Calculated properties

We ran DFT (r2SCAN) on Te(O) in wurtzite zinc oxide (P6₃mc, No. 186) (net charge 0 e) (remark: such values missed their lab check, which had only other elements) and found that its initial-state ΔEB(Zn 2p), defective minus perfect crystal, for a single atom 2.5 Å from the defect centre (lower signed value of 2 site types there) is 0.59 eV, its average initial-state Zn 2p core-level shift (CLS, binding-energy scale) from pristine bulk for 3 atoms in the shell 2.5 Å from the defect center, higher in value of the shell's 2 environments is 0.70 eV and its initial-state Zn 2p core-level shift ΔEB with respect to the perfect crystal for the atom at 3.2 Å from the defect centre is 0.13 eV.

When the Zn(Ga)–Sn(In) pair in monoclinic IGZO (P2/m, No. 10) (row-ordered Ga/Zn, charge state 0, at the In site coordinated by 6 O (2.17–2.23 Å)) is calculated with DFT (r2SCAN) (remark: such values missed their lab check, which had only other elements), the initial-state Zn 2p core-level shift ΔEB with respect to the perfect crystal for the atom at 1.8 Å from the defect centre is -0.26 eV, the initial-state Ga 2p core-level shift ΔEB with respect to the perfect crystal for the atom at 3.8 Å from the defect centre is -0.17 eV, the initial-state Ga 2p core-level shift ΔEB with respect to the perfect crystal for the atom at 4.1 Å from the defect centre is -0.34 eV and the initial-state chemical shift of the Zn 2p binding energy with respect to the defect-free host, averaged over 2 atoms located 4.8 Å from the center of the defect is -0.29 eV.